| Crystal | System | Method | Remark | Result |
|---|---|---|---|---|
| Mo(110) with half a monolayer of O adsorbed at three-fold hollows in a (2×1) pattern | C atom (bonded to 2 H and 2 C; 1.9 Å above the adsorbate-free surface's top heavy atom) of intact adsorbed 3-hexyne, adsorbed at an areal density of 0.89/nm² | r²SCAN ΔSCF on r²SCAN+rVV10 geometries | its lab check passed, but had no case like this; a bond of the surface opens | C 1s binding energy (referenced to the Fermi level, calibrated to one measured line) 284.34 eV |
| α-cristobalite SiO2(101) surface with 4.9 single silanol groups per nm² | C atom (in a molecule with no bond to the surface; bonded to H, 2 C and Hf; one of 8 alike) of intact adsorbed Hf(MeCp)2Me(OMe), adsorbed at an areal density of 0.61/nm² | HSE06 ΔSCF on r²SCAN+rVV10 geometries | its lab check passed, but had no case like this | carbon 1s ionisation energy referred to the adsorbate-free surface's vacuum level after calibration against a single measured line 290.06 eV |
| hydroxylated monoclinic HfO2(-111), with 2.3 terminal OH and 2.3 bridging OH per nm² | C atom (bonded to 2 C and F) of intact adsorbed hexafluorobutadiene, coverage 0.76 per nm² | HSE06 ΔSCF on r²SCAN+rVV10 geometries | its lab check passed, but had no case like this; a bond of the surface opens | carbon 1s ionisation energy referred to the adsorbate-free surface's vacuum level after calibration against a single measured line 292.43 eV |
| (0001) surface of ruthenium with every fcc hollow occupied by one hydrogen atom | C atom (in C4H9O; bonded to 3 H and C) of reacted butanal (turned into C4H9O (with H from the slab, on Ru)), adsorbed at an areal density of 0.99/nm² | RPBE ΔSCF on r²SCAN+rVV10 geometries | its lab check passed, but had no case like this; other products may be lower; the hole is probably overscreened in this small cell | C 1s binding energy (referenced to the Fermi level, calibrated to one measured line) 284.90 eV |
| clean α-Al2O3(0001) slab | C atom (in C6H16NSi; bonded to 3 H and C; one of 4 alike) of reacted SiH3(NiPr2) (split into C6H16NSi (on Al and O) and H (on Al)), adsorbed at an areal density of 0.73/nm² | PBEsol ΔSCF on r²SCAN+rVV10 geometries | its lab check passed, but had no case like this; other products may be lower | carbon 1s ionisation energy referred to the adsorbate-free surface's vacuum level after calibration against a single measured line 289.96 eV |
| bare NiSi(010), in the setting Pnma, whose b is the shortest axis | C atom (bonded to O and Co, and to Si of the surface) of intact adsorbed CoCp(CO)2, coverage 0.89 per nm² | r²SCAN ΔSCF on r²SCAN+rVV10 geometries | its lab check passed, but had no case like this; the thin slab distorts; the surface is metastable, as it has a lower form; partly dissociated, with a bond stretched by over 18%; a bond of the surface opens | C 1s binding energy (referenced to the Fermi level, calibrated to one measured line) 285.50 eV |
| Cl/Si(100)-(2×1) (1 ML, one Cl per dimer atom) | C atom (in C2H6N; bonded to 3 H and N; one of 4 alike) of reacted Sn(NMe2)4 (split into C4H12Cl2N2Sn (with Cl2 from the slab, with no bond to the surface) and 2 × C2H6N (on Si)), adsorbed at an areal density of 0.85/nm² | PBEsol ΔSCF on r²SCAN+rVV10 geometries | its lab check passed, but had no case like this; other products may be lower | carbon 1s ionisation energy referred to the adsorbate-free surface's vacuum level after calibration against a single measured line 290.22 eV |